[hybrid DFT (HSE06)] 4H-SiC in P63mc, B on C's site next to Si on C's site, in its lowest form at each charge (remark: not checked against measurements): lowest principal value of the elastic dipole (positive if it expands the crystal) (charge +1, Fermi level at the valence band top) = 3.1 eV, middle principal value of the elastic dipole (positive if it expands the crystal) (charge +1, Fermi level at the valence band top) = 33.1 eV, highest principal value of the elastic dipole (positive if it expands the crystal) (charge +1, Fermi level at the valence band top) = 36.8 eV
[hybrid DFT (HSE06)] monoclinic HfO2 in P21/c, Ba–vacancy defect pair (BaHf–VO), in its lowest form at each charge (remark: not checked against measurements): lowest principal value of the elastic dipole (positive if it expands the crystal) (charge -2, Fermi level at the valence band top) = 8.8 eV, middle principal value of the elastic dipole (positive if it expands the crystal) (charge -2, Fermi level at the valence band top) = 20.8 eV, highest principal value of the elastic dipole (positive if it expands the crystal) (charge -2, Fermi level at the valence band top) = 30.0 eV
[hybrid DFT (HSE06)] θ-Al2O3, Mg–N defect pair (MgAl–NO), in its lowest form at each charge (remark: the supercell may bias an open shell's anisotropy; not checked against measurements): lowest principal value of the elastic dipole (positive if it expands the crystal) (charge +1, Fermi level at the valence band top) = 1.9 eV, middle principal value of the elastic dipole (positive if it expands the crystal) (charge +1, Fermi level at the valence band top) = 16.3 eV, highest principal value of the elastic dipole (positive if it expands the crystal) (charge +1, Fermi level at the valence band top) = 17.5 eV
[hybrid DFT (HSE06)] wurtzite AlN, C–S defect pair (CN–SN), in its lowest form at each charge (remark: not checked against measurements): lowest principal value of the elastic dipole (positive if it expands the crystal) (charge 0) = 19.0 eV, middle principal value of the elastic dipole (positive if it expands the crystal) (charge 0) = 22.3 eV, highest principal value of the elastic dipole (positive if it expands the crystal) (charge 0) = 22.3 eV